When a rhodium-on-germanium substitution (Rh_Ge) in α-GeTe (R3m) is calculated with r2SCAN+rVV10 (remark: this charge state isn't settled), the nearest-neighbour Rh–Te distance, charge state 0 is 2.70 Å, the off-center distance of the Rh dopant, charge state 0 is 0.24 Å, the nearest-neighbour Rh–Ge distance, charge state -3 is 2.43 Å and the off-center distance of the Rh dopant, charge state -3 is 2.93 Å.